Computed values

According to PBE+D3(BJ), a 2D form of MoReS4 (Cm) (3-layer slab) has a mean nearest-neighbour distance of 2.387 Å, a thickness d from the bottommost to the topmost atom of 15.34 Å and a mean spacing of neighbouring layers of 6.023 Å.

According to r2SCAN, the Y2GaInN4 (11-20) surface (R-3m) (8.4 Å slab) has a mean nearest-neighbour distance of 2.127 Å, a slab thickness between the outermost nuclei of 7.065 Å and a shortest nearest-neighbor distance of 1.966 Å.

According to PBE+D3(BJ), a 2D form of ordered WS1.5Se0.5 (Pmn21) (3-layer slab) has a mean nearest-neighbour distance of 2.428 Å, a thickness d from the bottommost to the topmost atom of 15.68 Å and a mean spacing of neighbouring layers of 6.186 Å.

At the PBE level, the RuIr (110) surface (P4/mmm) (3.8 Å slab) shows a mean nearest-neighbour distance of 2.564 Å, a slab thickness between the outermost nuclei of 1.705 Å and a shortest nearest-neighbor distance of 2.564 Å.

According to PBEsol, the fcc Co (001) surface (6.9 Å slab) has a mean nearest-neighbour distance of 2.405 Å, a slab thickness between the outermost nuclei of 5.101 Å and a shortest nearest-neighbor distance of 2.405 Å.

According to r2SCAN, the AlB2-type MoB2 (11-20) surface (9.1 Å slab) has a mean nearest-neighbour distance of 1.942 Å, a slab thickness between the outermost nuclei of 7.689 Å and a shortest nearest-neighbor distance of 1.689 Å.

At the PBE level, the (110) surface of LiI (Fm-3m) (17.0 Å film) shows a mean nearest-neighbour distance of 2.847 Å, a slab thickness between the outermost nuclei of 15.20 Å and a shortest nearest-neighbor distance of 2.744 Å.

At the LDA level, the TaNbAsP (100) surface (Imm2) (6.7 Å slab) shows a mean nearest-neighbour distance of 2.462 Å, a slab thickness between the outermost nuclei of 5.255 Å and a shortest nearest-neighbor distance of 2.362 Å.

According to rev-vdW-DF2, a 2D form of GeBiSbTe4 (R3m) (2-layer slab) has a mean nearest-neighbour distance of 3.024 Å, a thickness d from the bottommost to the topmost atom of 24.75 Å and a mean spacing of neighbouring layers of 13.78 Å.

At the PBE level, the ZnInAlO4 (11-20) surface (R3m) (8.2 Å slab) shows a mean nearest-neighbour distance of 1.924 Å, a slab thickness between the outermost nuclei of 6.854 Å and a shortest nearest-neighbor distance of 1.783 Å.

At the PBE level, the CoNi2Cu3 (110) surface (Pmmm) (4.1 Å slab) shows a mean nearest-neighbour distance of 2.445 Å, a slab thickness between the outermost nuclei of 2.125 Å and a shortest nearest-neighbor distance of 2.372 Å.

According to PBE, the (100) surface of Si3C2Ge (C2) (15.2 Å film) has a mean nearest-neighbour distance of 1.983 Å, a slab thickness between the outermost nuclei of 14.86 Å and a shortest nearest-neighbor distance of 1.828 Å.